DFT results

formula & symmetry & theory & result \\
\hline
Br₃Cl₆Cs₃Sb₂ & P3̄m1, #164 & HSE06 & theoretical minimum vertical gap between the valence and conduction bands 2.82 eV; theoretical band-gap energy (incl. SOC) 2.39 eV; theoretical direct band gap with SOC 2.59 eV \\
Mg2RuH4 & Cmcm & r²SCAN & hole effective mass along the c axis 0.28 m₀; b-axis hole effective mass 0.78 m₀; m_h* along a 1.2 m₀ \\
C₂₂H₂₇Cl₂NPb & C2, #5 & r2SCAN+rVV10 & number of 2p electrons per nitrogen atom in filled states 2.3; occupied N 2p band center relative to the valence band maximum -5.97 eV; number of 1s electrons per hydrogen atom in filled states 0.7; occupied H 1s band center relative to the valence band maximum -5.08 eV; number of 6s electrons per lead atom in filled states 1.3; occupied Pb 6s band center relative to the valence band maximum -7.09 eV \\
Al₂In₄La₃ & C2/m, #12 & r²SCAN & single-crystal elastic constant C11 115 GPa; single-crystal elastic constant C12 35.7 GPa; single-crystal elastic constant C13 20.0 GPa; single-crystal elastic constant C22 131 GPa; single-crystal elastic constant C23 38.3 GPa; single-crystal elastic constant C33 120 GPa \\
titanium nitride & P6₃/mmc, #194 & r²SCAN & abs(C_Q) for N 0.303 MHz; highest-frequency N NQR line 0.227 MHz \\
CeSn3 & Pm-3m & r²SCAN & D(E_F) 0.76 per eV per atom \\
CuHfPSi & P4/nmm, #129 & r²SCAN & shortest Cu–P bond length 2.41 angstrom; Si–Si nearest-neighbor distance 2.51 angstrom; shortest Hf–P bond length 2.68 angstrom \\
Mg6Ag2Al & Immm & r²SCAN & mean Bader basin volume V_Bader of Mg 9.1 Å3; mean Bader basin volume V_Bader of Ag 41.9 Å3; mean Bader basin volume V_Bader of Al 47.8 Å3 \\
Ba₂Cu₂S₅Th & C2/m, #12 & r²SCAN & number of 5p electrons per barium atom in filled states 6.0; occupied Ba 5p band center relative to the valence band maximum -12.89 eV; number of 3d electrons per copper atom in filled states 9.7; occupied Cu 3d band center relative to the valence band maximum -1.85 eV; number of 6d electrons per thorium atom in filled states 2.4; number of 5f electrons per thorium atom in filled states 0.7 \\
LaPtCrO6 & P-31c & HSE06 & theoretical E_g 1.0 eV \\
PbPdIO6 & C2 & r²SCAN & hole mass m_h at 9 degrees from [101̄] 1.9 m₀; b-axis hole effective mass 3.8 m₀; hole mass m_h at 10 degrees from [101] 5.4 m₀ \\
Ba2Zn2(PO4)2(TeO3) & P21/c & HSE06 & theoretical E_g 5.6 eV \\